First-principles data

At the DFT (r2SCAN) level, BLi5Pt3 (#189) shows a ratio of the second-greatest to the greatest of the three principal plasma energies of 0.42. According to DFT (r2SCAN), ClLaO2Pb (#11) (remark: without LO-TO splitting) has a highest zone-center phonon frequency of 458 cm⁻¹. At the r2SCAN+rVV10 level, PtSe4Zr (#164) shows a density of 6.90 g/cm³, an energy above competing phases of 11 meV/atom and a cohesive energy of 4.81 eV/atom. At the r2SCAN, of the electrons alone, at long wavelengths level, Tl4ZrS4 (P-1) shows a birefringence of 0.053 and a refractive index of 3.027. According to DFT (r2SCAN), Co2CsS2 (#139) has a volume of 20.8 Å³ per atom. According to DFT (r2SCAN), GeTiV (#129) has a density of 6.35 g/cm³, an energy above competing phases of -48 meV/atom, a cohesive energy of 5.04 eV/atom and a states at Fermi level of 0.56 per eV per atom. According to DFT (r2SCAN), Lu3Ir2Ge3 (Cmcm) has a net magnetic moment of 0.00 μB per atom. At the DFT-PBEsol level, O7Rb2Ti3 (#166) shows a volume of 16.8 Å³ per atom. At the r2SCAN+rVV10 level, Co2TaTe2 (#62) shows a calculated band gap of 0.00 eV. According to DFT (r2SCAN), Sc3CdO (Pm-3m) has a resistivity at 300 K of a square wire 8 nm wide in r2SCAN of 36.6 μΩ cm. At the DFT (r2SCAN) level, SrNbO2N (I4cm) shows a net magnetic moment of 0.00 μB per atom. At the r2SCAN with the coupling to phonons level, La2PBr2 (P-3m1) shows a Sommerfeld coefficient γ in r2SCAN of 5.03 mJ/(mol K²). At the r2SCAN with independent particles and r2SCAN's gap level, Na2NiP2 (#63) shows an electronic permittivity by independent particles of 15.71 and a spread of the onset of absorption between polarisations of 0.76 eV. According to r2SCAN+rVV10, NaO4RbSc2 (#10) has a formation energy of -3.01 eV per atom. At the hybrid DFT (HSE06) level, β-Li2O3Ti (#15) (remark: without LO-TO splitting) shows a highest zone-center phonon frequency of 755 cm⁻¹. According to DFT-PBEsol, RhPd4InSe (P4/mmm) (wavelength: 633, thickness: 10) has a least plasma energy over polarisations of 2.21 eV, a reflectance at 633 nm of 65 %, a plasmonic quality −ε1/ε2 at 633 nm of 0.53, a lightness L* of 81, a redness a* of 3 and a yellowness b* of 2.